DFT results

r2SCAN+rVV10 shifted to the HSE06 gap predicts that triclinic C₈H₁₀Cl₂O₂Ru (#2) has a n (λ = 589 nm, E at 25° to a) of 1.84, a refractive index at 31° from [001] at a wavelength of 589 nm of 1.88 and a refractive index at 64° from [001] at a wavelength of 589 nm of 1.99.

DFT-r2SCAN gives the 119Sn Mössbauer resonance in tetragonal Sn₂Au₄K (#120) a Sn Mössbauer shift δ (w.r.t. CaSnO₃ or SnO₂) of 2.03 mm/s, a Sn quadrupole splitting of 1.33 mm/s, a Sn-site V_zz of -16.0 ×10²¹ V/m² and a η of the EFG at Sn of 0.19.

r2SCAN+rVV10 predicts that triclinic Zn(IO₃)₂·2H₂O (#2) has an energy offset between the first and second valence bands of 0.01 eV.

DFT-r2SCAN predicts that tetragonal GaZn₇La₂ (#115) has an Im ε_inter at ħω = 3 eV of 9.7 and an Im ε_inter at ħω = 5 eV of 8.4.

DFT-r2SCAN gives cubic SnRu₂Sc (#225) a reflectivity (450 nm) of 38 %, a reflectivity (550 nm) of 52 %, a reflectivity (633 nm) of 48 % and a reflectivity (650 nm) of 47 %.

DFT-r2SCAN predicts that Ca4PS2Cl (I4/mmm) has a r2SCAN band gap without spin-orbit coupling of 1.80 eV.

DFT-HSE06 gives orthorhombic Au₄Tl₂S₃ (#59) a calculated band gap E_g of 1.7 eV. In the lab, Au4Tl2S3 (phase not stated) shows a band gap of 1.63 eV (direct).

DFT-r2SCAN gives orthorhombic In₂AgBa (#63) an In-site V_zz of 6.84 ×10²¹ V/m², a η of the EFG at In of 0.80, a magnitude of the In quadrupole coupling constant of 128 MHz and a highest-frequency In NQR line of 20.1 MHz.